Simulation summary

Formula & Symmetry & Case & measured & Functional & Remark & Result \\
\hline
MnFe$_{3}$CoNi & P4mm & - & - & MEAM (force field) & - & single-crystal elastic constant C44 74.84 GPa; Poisson's ratio (Voigt–Reuss–Hill average) 0.357; v$_{L}$ (polycrystal) 5.599 km/s; transverse wave speed c$_{T}$ in a polycrystalline solid 2.644 km/s; θ$_{D}$ from the mean sound velocity 390.4 K \\
rock-salt manganese mononitride & Fm$\bar{3}$m & - & MnN (θ, tetragonally distorted rocksalt, I4/mmm): ordered moment 3.3 μB (for Mn, 298 K, neutron powder diffraction) & HSE06 hybrid DFT & - & net spin magnetisation per cell 63.33 Bohr magnetons; maximum atom-resolved spin moment 3.780 Bohr magnetons \\
Hf2ZrCoCu2Al3 & Amm2 & (010) surface, 11.1 Å film & - & DFT (PBEsol) & - & electron work function 3.63 eV \\
Nb$_{5}$Cr$_{4}$Fe & P4/mmm & (101) facet, film thickness 6.0 Å & - & HSE06 hybrid DFT & - & electron work function 3.88 eV \\
BaNi3Ge2 & P63/mmc & In substituting for Ge, 1 in 12 & - & HSE06 hybrid DFT & - & energy of substitution 0.91 eV \\
ScZrZn$_{2}$ & Cmcm & (010) facet, film thickness 9.3 Å & - & HSE06 hybrid DFT & doubtful: it includes the strain energy of another functional's geometry & surface energy per unit area 1.65 J m⁻² \\
Be$_{2}$HgZn$_{3}$S$_{6}$ & C2 & (100) facet, film thickness 11.1 Å & - & HSE06 hybrid DFT & - & theoretical minimum direct energy gap 3.315 eV \\
YSc2AlN4 & R-3m & neutral Al-on-Y antisite, 32-atom cell & - & r2SCAN meta-GGA & - & average outward displacement of the defect's nearest neighbors -0.114 Å; maximum change in position of a host atom 0.114 Å \\
BaIrNiZn & R3m & (11$\bar{2}$0) facet, film thickness 6.4 Å & - & MACE-MPA-0 (machine-learned potential) & doubtful: the cells may differ in a second way, such as a distortion that only some of them made, so their differences needn't come from the stated change & surface energy per unit area 0.90 J m⁻² \\
Hf$_{4}$Ag$_{3}$PdCu$_{4}$ & I4mm & - & - & r2SCAN meta-GGA & - & ΔH$_{f}$ -0.15 eV atom⁻¹ \\
W$_{2}$V$_{2}$S$_{2}$Te$_{5}$Se & Cm & - & - & HSE06+D3(BJ) & - & theoretical energy gap 0.00 eV \\
EuPtGe$_{3}$ & I4mm & (100) facet, film thickness 6.7 Å & - & HSE06 hybrid DFT & - & theoretical energy gap 0.00 eV \\
Ga$_{4}$BAs$_{3}$Sb$_{2}$ & R3m & (11$\bar{2}$0) facet, film thickness 8.0 Å & - & r2SCAN+SOC & - & surface energy per unit area 0.61 J m⁻² \\
YTaGe & P4/nmm & (100) facet, film thickness 10.0 Å & - & r2SCAN meta-GGA & - & electron work function 3.76 eV \\
Y$_{4}$Ga$_{2}$O & I4/mmm & - & - & DFT (PBEsol) & - & min. optical phonon freq. at Γ (imag. as negative) 83.73 cm⁻¹ \\
BaCaSn$_{2}$O$_{6}$ & Pmn2$_{1}$ & N$_{O}$ center (site 1 of 4), 1 out of 24 & - & RS-DDH & doubtful & theoretical largest energy gap near the Fermi level 3.182 eV \\
Cr1 F8 Mn2 Sr1 & Cmmm, No. 65 & (0 1 0)-oriented surface, thickness t = 11.1 Å & - & HSE06 hybrid DFT & not the ground state & average distance from each atom to its closest neighbor 2.088 Å; film thickness t from the outermost nuclear positions 10.12 Å; minimum interatomic distance 1.982 Å \\
HgZnO2 & R-3m & (11-20) surface, 9.6 Å film & - & DFT-LDA & - & electron affinity (EA) 4.90 eV \\
LaYCd$_{6}$ & P4/mmm & - & - & vdW-DF2 & - & single-crystal elastic constant C33 53.41 GPa; single-crystal elastic constant C44 22.89 GPa; Poisson's ratio (Voigt–Reuss–Hill average) 0.350; v$_{L}$ (polycrystal) 3.039 km/s; transverse wave speed c$_{T}$ in a polycrystalline solid 1.460 km/s; θ$_{D}$ from the mean sound velocity 164.0 K \\
lanthanum ytterbium oxide perovskite & - & - & - & MACE-MPA-0 (machine-learned potential) & - & ΔH$_{f}$ -3.02 eV atom⁻¹ \\
Pd$_{4}$Au$_{3}$Al & I4/mmm & neutral v$_{Au}$ center (next to 4 Al and 8 Pd), supercell size: 32 atoms, reference: pure elements & - & DFT (PBEsol) & - & formation energy 1.25 eV \\
Pt$_{2}$B & P6$_{3}$/mmc & - & - & r2SCAN+D3(BJ) & - & average DOS within approximately ±0.4 eV of the Fermi level 0.464 states/eV per atom \\
beta-silicon carbide & - & vanadium on the Si site, V doping level: 3.7% & undoped SiC (3C, F-43m): band gap 2.3 eV (indirect) & TPSSh & - & theoretical largest energy gap near the Fermi level 1.499 eV; theoretical energy separation between the highest filled and lowest empty states 0.000 eV; net spin magnetisation per cell 1 Bohr magnetons; maximum atom-resolved spin moment 0.703 Bohr magnetons \\
ZrTaCSn & P-3m1 & - & - & vdW-DF-C09 & - & average DOS within approximately ±0.2 eV of the Fermi level 0.394 states/eV per atom \\
Mg$_{2}$MnCdS$_{2}$Te$_{2}$ & Cm & - & - & HSE06 hybrid DFT & - & ΔH$_{f}$ -1.02 eV atom⁻¹ \\
MgCu$_{3}$S$_{2}$Te$_{2}$ & C2 & - & - & SevenNet-0 (machine-learned potential) & - & K$_{0}$ 53 GPa \\
Ta$_{3}$Nb$_{5}$P$_{8}$ & Cm & neutral P$_{Nb}$ center (site 2 of 5), supercell size: 32 atoms, reference: pure elements & - & rMS-RPBEl & doubtful: it includes the strain energy of another functional's geometry & formation energy 4.59 eV \\
Sc$_{6}$Sn$_{2}$S & P$\bar{3}$m1 & - & - & HSE06 hybrid DFT & - & theoretical energy gap 0.00 eV \\
YPo & Fm-3m & (10-10) surface, 6.3 Å film & - & r2SCAN meta-GGA & - & average distance from each atom to its closest neighbor 3.068 Å; film thickness t from the outermost nuclear positions 5.155 Å; minimum interatomic distance 2.938 Å \\
CdZn5SSe5 & Cm & neutral Zn vacancy (site 5 of 5), 36-atom cell & - & HSE06 hybrid DFT & doubtful: the k-mesh, or the interpolation on it, may be too coarse & net spin magnetisation per cell 2 Bohr magnetons; maximum atom-resolved spin moment 0.239 Bohr magnetons \\
V$_{2}$CrB$_{6}$ & P6/mmm & - & - & SevenNet-0 (machine-learned potential) & - & min. optical phonon freq. at Γ (imag. as negative) 80.55 cm⁻¹ \\
Co$_{2}$Pt & I4$_{1}$/amd & (001) facet, film thickness 16.4 Å & - & N12 & doubtful: it includes the strain energy of another functional's geometry & surface energy per unit area 2.17 J m⁻² \\